Q: What does r2SCAN+rVV10 give for individual Pb atom on free-standing graphene with a pore-6 defect (six atoms of one ring removed), its 6 edge atoms each decorated with a single F (remark: not checked against measurements; a trap on the path costs more to leave)?
A: The ΔE‡ for passage through the sheet, relative to the landing site is 0.76 eV.

Q: What does HSE06-D3(BJ) on r2SCAN+rVV10 geometries give for one Se atom on a suspended h-BN monolayer with a N-centred tetravacancy (the N and its three nearest neighbours removed) (remark: r2SCAN+rVV10 missed the one such barrier measured; bonds of the sheet break open; the top is no saddle, but the path's highest minimum; only between two bound sites, not for getting free; leaving the opening costs more; partly strain, at r2SCAN+rVV10's lattice constant)?
A: The activation barrier for migration from the landing site through the 2D layer is 0.00 eV.